First-principles data

[r2SCAN on r2SCAN+rVV10 geometries] Ru(0001) (clean surface), N atom (bonded to 2 H and N, and to Ru of the surface; one of 2 alike) of intact adsorbed N2H4, coverage 0.99 per nm²: Bader charge of N (ground state) = -0.82 e, Bader charge of N (with the core hole, counting its charge) = -1.02 e, adsorbate's gain of Bader electrons with the core hole (which overstates the charge transfer) = 0.70
[B2GP-PLYP-D3(BJ)//ωB97X-D3(BJ)] gas-phase dissociative ionization e⁻ + SnF4(SMe2) → SnF3(SMe2)⁺ + F + 2 e⁻ (remark: not checked against measurements): thermochemical threshold energy at 0 K = 12.03 eV
[PBEsol] Mo at the Σ3 (112)[1-10] symmetric tilt grain boundary in fcc Rh, one solute atom per 0.71 nm² (remark: only its sign in r2SCAN was checked against measurements): Rice-Wang change in the work of separation per solute atom (negative if embrittling) (solute left where the cleavage finds it) = 0.19 eV
[transition-state theory on ωB97M-V//r2SCAN+rVV10] methylated amorphous SiO2 (a model of SiOCH), with 2.8 Si-CH3 and 1.4 OH per nm², reaction O-H* + Ge2H6 → O-GeH3* + GeH4, 1.45 nm² cell, gas at 10 Pa (remark: r2SCAN+rVV10 missed its lab check on sticking probabilities; one patch of a glass that a learned potential made; the slab may have a lower form; with estimated vibrations): log10 of the rate constant of the reaction from the adsorbed state in s⁻¹ (250 °C) = -8.8
[transition-state theory on r2SCAN+rVV10] Si2N2O with an amorphous structure, reaction Si-O + HF → Si-F + H-O of one molecule with one Si-O bond, at one 1.64 Å bond picked as typical, with the attacked Si bonded to 1 O and 3 N, and the leaving O to 2 Si at an angle of 114° to the bond (remark: not checked against measurements; a learned potential made the glass; the attacked bond doesn't fully break; no tunnelling or back reaction): log10 of the prefactor in s⁻¹ (including the zero-point term, 25 °C) = 13.4, log10 of the rate constant in s⁻¹ (once the molecule is beside the bond, 400 °C) = -0.7, log10 of the rate per bond in s⁻¹ (in equilibrium with the gas at 1 bar, 400 °C) = -7.8, log10 of the prefactor in s⁻¹ (including the zero-point term, 400 °C) = 13.1, log10 of the rate constant in s⁻¹ (once the molecule is beside the bond, 900 °C) = 5.1, log10 of the rate per bond in s⁻¹ (in equilibrium with the gas at 1 bar, 900 °C) = -2.1
[DD-RSH-CAM + a hydrogenic model with r2SCAN's band mass] 4H-SiC (No. 186), As atom occupying a Si lattice site (As_Si), on the 2a site with 4 C neighbours at a mean 1.88 Å (remark: this method missed its lab check): transition level above valence band (+1/0) = 3.29 eV, transition level below conduction band (+1/0) = 0.05 eV [experiment: SiC (4H, P63mc): defect level below the conduction band = 66.8 meV (for As, donor, hexagonal site), defect level below the conduction band = 67 meV (for As, donor, hexagonal site, Hall effect)]
[r2SCAN on HSE06 geometries] wurtzite ZnO (No. 186), complex of a Zn vacancy and a Sn atom occupying a Zn lattice site (V_Zn–Sn_Zn), charge +2, spin 1, about Cs symmetry, nucleus: O with 4 Zn at 1.95 to 1.99 Å, 3.0 Å from the atom with the most spin, mean of 2 alike (remark: in a test radical the isotropic part was over 25% off the all-electron value): isotropic ¹⁷O hyperfine coupling a = -3.62 MHz, axial ¹⁷O hyperfine coupling b (A∥ = a + 2b) = -4.78 MHz
[r2SCAN+rVV10] H-terminated Si(111), reaction SiHCl(g) + H* → SiH2Cl* (insertion in a surface bond) at a surface Si atom, 1.15 nm² cell: zero-point correction to the activation barrier (from the adsorbed state) = -0.01 eV, zero-point correction to the transition-state energy (relative to the separated reactants) = 0.04 eV, zero-point correction to the adsorption energy before reaction = 0.05 eV, zero-point correction to the reaction energy (from the separated reactants to the product) = 0.11 eV
[HSE06] wurtzite GaN (No. 186), complex of a H interstitial defect and a Li atom occupying a Ga lattice site (H_i–Li_Ga), net spin 1 μB at charge 0 and 0 μB at charge -1 (remark: from an extrapolated curve; such barriers missed their lab check, and real ones can be far lower): Marcus capture barrier (electron capture at charge 0) = 1.81 eV, classical capture barrier from the configuration-coordinate curves (hole capture at charge -1) = 0.00 eV, Marcus capture barrier (hole capture at charge -1) = 0.00 eV
[a collision-limit estimate on ωB97M(2)//PBE0-D3(BJ)] the gas-phase reaction ZrCl2(NMe2)2 → ZrCl2(NMe2) + NMe2 (remark: not checked against measurements): log10 of an upper bound on the high-pressure rate constant in s⁻¹ (200 °C) = -22.3, log10 of an upper bound on the high-pressure rate constant in s⁻¹ (300 °C) = -15.0, log10 of an upper bound on the high-pressure rate constant in s⁻¹ (400 °C) = -10.0
[optB88-vdW//rev-vdW-DF2] Mo(HF)NF3 bound to the (001) face of β-Mo2N terminated by both molybdenum and nitrogen (remark: the same calculation in rev-vdW-DF2 missed its lab check; some starts fell apart, so it may be short-lived): formation energy (against Mo(s), HF(g), NH3(g) and H2(g)) = -5.05 eV
[r2SCAN+rVV10] hydroxylated (-111) surface of monoclinic ZrO2 with 2.3 terminal OH/nm², 2.3 bridging OH/nm² and 2.3 H2O/nm², band of the rock of OH2 bonded to Zr (mixed with the wag of OH2 bonded to Zr; bend of OH bonded to two Zr; one mode per cell), 1.3 nm² cell: share of the named motion in the band = 39 %
[r2SCAN+rVV10] TaCl5 adsorbed on the clean m-HfO2(-111) surface, coverage 0.76 per nm², intact: net Bader charge on the adsorbate = -0.25 e, vacuum level shift on adsorption = 0.74 eV
[HSE06+rVV10 on r2SCAN+rVV10 geometries] one Ti atom on free-standing single-layer h-BN with a tetravacancy (one N and its three neighbours) having 6 H-terminated rim atoms, one H each (remark: the same calculation in r2SCAN+rVV10 missed its lab check): binding energy (at its deepest site, against the free atom, positive if bound) = 0.77 eV, energy relative to the free atom (at the transition state for passing through) = 0.42 eV, energy relative to an adatom on the pristine sheet (at its deepest site) = -0.07 eV, energy relative to an adatom on the pristine sheet (at the transition state for passing through) = 1.11 eV
[rev-vdW-DF2] AlMe2(OiPr) adsorbed on bare Ir(111), coverage 0.98 per nm², intact (remark: partly dissociated, with a bond stretched by over 18%): shortest bond from adsorbate Al to surface Ir = 2.48 Å
[ωB97M-V//ωB97X-D3(BJ)] the gas-phase dissociation GaFI⁺ → GaF⁺ + I (remark: not checked against measurements): dissociation energy at 0 K = 3.10 eV
[optB88-vdW//r2SCAN+rVV10] TiN(100) (clean surface), reaction iPrOH → OiPr* + H* (by O-H scission, with the H going to the surface's N; iPrOH = isopropanol), 1.16 nm² cell (remark: r2SCAN+rVV10 missed its lab check on barriers; its electronic state is in doubt): activation barrier (from the adsorbed state) = 0.41 eV
[r2SCAN+rVV10] Ni adatom on Ni(100) (remark: this method missed its lab check on barriers): hopping diffusion barrier in the easiest direction = 0.759 eV, barrier for exchange with a surface atom = 1.181 eV
[r2SCAN+rVV10] wurtzite AlN alloyed with Mg and Ta at 25% and 12.5% of the cation sites, respectively, (0001) film at -3% biaxial strain, one quasi-random Al30Mg12Ta6N48 cell: volume per cation site = 21.85 Å³, c/a ratio = 1.660, mean internal parameter u = 0.3752, mean in-plane stress (positive if tensile) = -11.3 GPa
[LAK on r2SCAN geometries] amorphous multicomponent oxide with In, Ga and Zn cations in a mole ratio of 2:1:1, Zn atom (bonded to 5 O; 3.57 Å from the defect) at interstitial H (charge -1; as H on metal; nearest metals In at 1.8 Å, In at 2.3 Å, Zn at 2.4 Å, Zn at 3.0 Å and Zn at 3.1 Å) (remark: such values missed their lab check; a learned potential made the glass; usually not the lowest form at this charge): quadrupole coupling C_Q of ⁶⁷Zn = -26.0 MHz
[PBEsol at r2SCAN's lattice] InGaZnO4 (P2/m), Al on Ga's site next to a vacancy of Zn, Ga and Zn ordered in rows, charge -2, C1 symmetry, local vibrational mode: the only one found about its light atoms, mainly a stretch of O-Al (remark: its lab check passed, but had no case like this): harmonic wavenumber = 774 cm-1
[DLPNO-CCSD(T)/CBS//B3LYP-D4 plus ωB97M-V/SMD solvation] the aqueous cleavage of the Si-C bond of SiF3-CH3 (a cluster model of a low-k organosilicate) by F⁻, no further explicit waters, etchant at 1 mol/L, associative path (remark: this method missed its lab check; with so few waters the separated reactants lie too high, so the etchant seems too reactive): Gibbs energy of the reactant complex relative to the separated reactants (25 °C) = 16.3 kJ/mol, Gibbs energy of the intermediate relative to the separated reactants (adduct, 25 °C) = -86.3 kJ/mol
[HISS + transition-state theory with a kT/h prefactor] regular Si-O bond near the interface of monoclinic HfO2(001) on amorphous SiO2, 0.6 Å into the amorphous SiO2 from interface 1, total charge 0, reaction: Si-O + H2 → Si-H + H-O (remark: one path at one site in one model; the bonds that change differ from those named; may include a change elsewhere in the stack; more than one step, with one saddle converged; not checked against measurements): log10 of the zero-point-corrected forward rate per second (at 125 °C) = -19.9, log10 of the zero-point-corrected forward rate per second (at 400 °C) = -6.3, log10 of the zero-point-corrected reverse rate per second (at 125 °C) = -3.7, log10 of the zero-point-corrected reverse rate per second (at 400 °C) = 3.3
[PW6B95-D3(BJ)//ωB97X-D3(BJ)] the gas-phase reaction Si(OCH3)3(CH2CH2CH3) + cyclo[OSiH2OSiH2OSiH2] → Si(OCH3)2(CH2CH2CH3)(OSiH2OSiH2OSiH2OCH3), second reactant: a molecular model of a siloxane ring of three Si; surface modeled: silica (remark: not checked against measurements; a lower saddle may exist): transition-state enthalpy at 298 K (relative to the separated reactants, singlet path, step 1 of 2) = 28.3 kJ/mol